Calculated properties

Task: estimate the optB88-vdW//rev-vdW-DF2 result for the elementary step MoCl4* + * → MoCl3* + Cl* on Mo(110) (remark: the same calculation in rev-vdW-DF2 missed its lab check; the barrier may be too low, as DFT didn't follow the whole path; it probably has a faster way to split; the top lies below the separated reactants or products).
Answer: intrinsic activation energy of the surface step, from the adsorbed reactant 0.17 eV and E_a,app (from the gas-phase reactant) -5.47 eV